At the r²SCAN+rVV10//rev-vdW-DF2 level, CH3CCH adsorbate on RuAl(100), Al-terminated (remark: the same calculation in rev-vdW-DF2 missed its lab check; the program warned about an electronic state) shows an adsorption energy E_ads (negative = bound) of -1.53 eV and an E_form using CH4 gas and H2 gas as references of 3.78 eV.
According to optB88-vdW//rev-vdW-DF2, Al(Me-amd)(C2H5)2 adsorbed on Al/Sc-terminated Al3Sc(111) (Me-amd: N,N'-dimethylacetamidinate) (remark: the same calculation in rev-vdW-DF2 missed its lab check) has an adsorption energy E_ads (negative = bound) of -1.53 eV and an E_f (vs. Al(s), CH4(g), NH3(g), H2(g)) of 4.29 eV.
According to ωB97M-V//r²SCAN+rVV10, benzotriazole adsorbed on 4H-SiC(0001), with one OH on each top Si atom (1.02 intact molecules per nm²) (remark: not checked against measurements; an idealized termination) has an adsorption energy (negative if bound) of -0.74 eV.
According to rev-vdW-DF2//r²SCAN+rVV10, hexafluorobutadiene adsorbed on hydroxylated anatase TiO2(001), with 4.7 terminal OH per nm² (0.78 intact molecules per nm²) (remark: not checked against measurements; the real surface's reconstruction is left out) has an adsorption energy (negative if bound) of -0.43 eV.
According to rev-vdW-DF2, C2H2 adsorbed on Rh(111) precovered with 4.0 CH3C per nm² (1.01 nm² cell) (remark: this method missed its lab check on clean surfaces) has an adsorption energy E_ads (negative = bound) of -2.71 eV and an adsorption energy penalty vs. the clean surface (positive = weaker binding) of 0.14 eV.
According to r²SCAN+rVV10, Pt(111) with adsorbed H2 and no other surface species or termination layer (0.94 intact molecules per nm²) (remark: this method missed its lab check; at best metastable, as a reacted form is lower in r2SCAN+rVV10) has an adsorption energy (negative if bound) of -0.08 eV.
According to r²SCAN+rVV10//rev-vdW-DF2, RhF4 adsorbed on Al/Rh-terminated RhAl(110) (remark: the same calculation in rev-vdW-DF2 missed its lab check) has an adsorption energy E_ads (negative = bound) of -6.84 eV and an energy of formation from Rh(s), HF(g) and H2(g) of -1.97 eV.
According to ωB97M-V//r²SCAN+rVV10, Mo(NMe2)4 adsorbed on amorphous SiO2 with 2.1 OSiMe3 and 2.1 OH per nm² (0.69 intact molecules per nm²) (remark: not checked against measurements; one small patch, and a learned potential made the glass; the surface is metastable, as it has a lower form) has an adsorption energy (negative if bound) of -0.81 eV.